Computed values

According to r²SCAN+rVV10, Si2Te3 in P-31m has a magnetic moment per atom of 0.00 μB per atom.
According to r²SCAN+rVV10, NaMg$_4$(AsO$_4$)$_3$ in I$\bar{4}$2d has a magnetic moment per atom of 0.00 μB per atom.